DFT results

Formula & Space group & Case & Method & Result \\
\hline
C14H9I & Pnma & - & HSE06+D3(BJ) & calculated smallest direct gap 3.419 eV; hole effective mass (harmonic mean over directions) 3.402 m_e \\
Ca3 P2 & P63/mmc & - & DSH & calculated smallest direct gap 2.785 eV; median of the optical transition energies 5.404 eV \\
K2 O5 Sn2 & C2/m & - & PBEsol+U & calculated smallest direct gap 1.301 eV \\
Mo1 S1 Se3 W1 & Pm & +0.8% [010] uniaxial strain & PBE0@PBE & calculated smallest direct gap 2.425 eV \\
delafossite CuAlO2 & R-3m & +1% [0001] uniaxial strain & mTASK & calculated smallest direct gap 3.339 eV \\
Hg7 Mg1 S4 Se4 & P3m1 & - & HSE06 hybrid DFT & calculated smallest direct gap 0.213 eV \\
Ga2 S2 Te1 & I41md & (110)-plane biaxial strain: -1% & HSE06 hybrid DFT & calculated smallest direct gap 3.117 eV \\
Al1 In1 Se6 Zn3 & R3 & (0001)-plane biaxial strain: +3% & B3LYP & calculated smallest direct gap 2.382 eV; median of the optical transition energies 6.450 eV \\